Formula  Method  Remark  Effective work function [eV]
crystalline ReTa on amorphous Al2O3 with 4.5 O/nm² between them  r²SCAN  a learned potential made the glass; this method failed its lab check  4.483
a-Al<sub>2</sub>O<sub>3</sub>/crystalline W<sub>3</sub>AlN<sub>4</sub> interface, with 4.5 interfacial O atoms per nm²  r²SCAN  a learned potential made the glass; this method failed its lab check  4.512